Simulation summary

Crystal & Symmetry & Case & Method & Remark & Formation energy E$_{f}$ [eV] \\
\hline
InBP2 & P3m1 & neutral B-on-P antisite (3-fold site), 36-atom cell, from the pure elements & PET-OMat-S (machine-learned potential) & - & 1.83 \\
fcc copper & - & H$_{\mathrm{i}}$[0], relative to the pure elements, supercell of 27 atoms & WC & doubtful: it includes the strain energy of another functional's geometry & 0.38 \\
tantalum tungsten molybdenum nitride TaW$_{2}$Mo$_{2}$N$_{5}$ & P3m1, #156 & V$_{\mathrm{Mo}}$[0] (site 2 of 2), relative to the pure elements, supercell of 40 atoms & PBE & - & -0.13 \\
Hf2ZrTi2N5 & C2/m & neutral Hf-on-Ti antisite, 30-atom cell, from the pure elements & r²SCAN+SOC & doubtful: it includes the strain energy of another functional's geometry & 0.03 \\
sodium hydroxide (NaOH) & Pbcm, #57 & Li$_{\mathrm{i}}$[0], relative to the pure elements, supercell of 24 atoms & r2SCAN & doubtful: the cell isn't fully relaxed & 1.69 \\
Si$_{5}$C$_{3}$Ge$_{2}$ & P3m1, #156 & V$_{\mathrm{C}}$[0] (site 2 of 3), relative to the pure elements, supercell of 30 atoms & PBE & - & -1.63 \\
stishovite (silica) & - & V$_{\mathrm{O}}$[0], O-rich limit, 24-atom supercell & SevenNet-l3i5 (machine-learned potential) & - & 6.30 \\
chromium(III) sulfide (Cr$_{2}$S$_{3}$) & R$\bar{3}$, #148 & B$_{\mathrm{i}}$[0], Cr-rich limit, 30-atom supercell & PBE & doubtful: it includes the strain energy of another functional's geometry & 2.63 \\
molybdenum mononitride (MoN) & P6$_{3}$/mmc, #194 & C$_{\mathrm{i}}$[0], -1% biaxial (0001) strain, 32-atom supercell, Mo-rich conditions & PBE & - & 3.66 \\
Pt3PdSi2 & C222 & neutral Pt vacancy (site 2 of 3), 24-atom cell, from the pure elements & PET-OMAD-S (machine-learned potential) & doubtful & 1.61 \\
strontium carbide-II & C2/c, #15 & Sr$_{\mathrm{i}}$[0], Sr-rich limit, 24-atom supercell & LAK & doubtful: it includes the strain energy of another functional's geometry & 3.86 \\
PdSeS & P2$_{1}$/c, #14 & S$_{\mathrm{Se}}$[0], relative to the pure elements, supercell of 24 atoms & LDA & doubtful: it includes the strain energy of another functional's geometry & -0.39 \\
SnZnAsSb & R3m, #160 & V$_{\mathrm{Sb}}$[0], relative to the pure elements, supercell of 28 atoms & PBEsol & - & 1.11 \\
Ge$_{2}$Si$_{3}$ & R3m, #160 & V$_{\mathrm{Si}}$[0] (site 5 of 6), Si-rich limit, 40-atom supercell & r2SCAN & doubtful: it includes the strain energy of another functional's geometry & 2.82 \\
hafnium molybdenum arsenide HfMoAs$_{2}$ & Imm2, #44 & O$_{\mathrm{i}}$[0], relative to the pure elements, supercell of 36 atoms & PBEsol & - & -2.27 \\
InGaAlN3 & P3m1 & neutral Al vacancy (site 2 of 2), 36-atom cell, from the pure elements & PBEsol & - & 8.81 \\
L10 FePt & P4/mmm & neutral Fe-on-Pt antisite, 32-atom cell, Pt-rich & PBEsol & - & 1.22 \\
Sn$_{2}$Si$_{3}$Ge$_{5}$ & Cm, #8 & V$_{\mathrm{Ge}}$[0] (site 5 of 5), relative to the pure elements, supercell of 30 atoms & MACE-MPA-0 (machine-learned potential) & - & 0.98 \\
lithium aluminum disulfide (LiAlS$_{2}$) & P3m1, #156 & V$_{\mathrm{Al}}$[0], relative to the pure elements, supercell of 36 atoms & WC & doubtful: it includes the strain energy of another functional's geometry & 3.22 \\
scandium aluminum nitride ScAlN$_{2}$ & R$\bar{3}$m, #166 & V$_{\mathrm{Al}}$[0], relative to the pure elements, supercell of 28 atoms & RPBE & doubtful: it includes the strain energy of another functional's geometry & 7.43 \\
antimony trisulfide (Sb$_{2}$S$_{3}$) & C2/m, #12 & V$_{\mathrm{S}}$[0] (2-fold site), Sb-rich limit, 30-atom supercell & SevenNet-0 (machine-learned potential) & doubtful: it includes the strain energy of another functional's geometry & 0.42 \\
hafnium zirconium silicide HfZrSi$_{2}$ & Pmn2$_{1}$, #31 & V$_{\mathrm{Si}}$[0] (next to 4 Hf, 2 Si and 3 Zr), relative to the pure elements, supercell of 32 atoms & PET-MAD-S 1.6 (machine-learned potential) & - & 2.41 \\
B1 indium nitride & - & H$_{\mathrm{i}}$[0], N-rich limit, 32-atom supercell & r2SCAN & doubtful & 1.62 \\
LiSbTe$_{2}$ & R$\bar{3}$m, #166 & V$_{\mathrm{Li}}$[0], (0001) biaxial strain ε = -1% (indexed on the ordered crystal's axes), 28 atoms per cell, elemental reference states & r2SCAN & doubtful: it includes the strain energy of another functional's geometry & 1.80 \\